| compound | case | method | remark | C_Q (e²qQ/h) of ¹⁷O [MHz] |
|---|---|---|---|---|
| low-density a-InGaZnO4 model with ρ = 4.75 g·cm⁻³ | O atom (bonded to 1 In and 3 Zn; 2.75 Å from the defect) at an O vacancy holding two H (charge 0; as two H on metals; the missing O was bonded to 1 Ga and 2 Zn; nearest metals Ga at 1.8 Å, Zn at 2.0 Å, Zn at 2.8 Å, In at 2.9 Å and Ga at 3.7 Å) | LAK on r²SCAN geometries | such values missed their lab check; a learned potential made the glass | -1.87 |